DFT results

rock-salt NTi, (0 0 1) face, 4.2 Å film
functional: vdW-DF
electronic density of states near the Fermi level (within about 0.2 eV): 0.497 states/eV per atom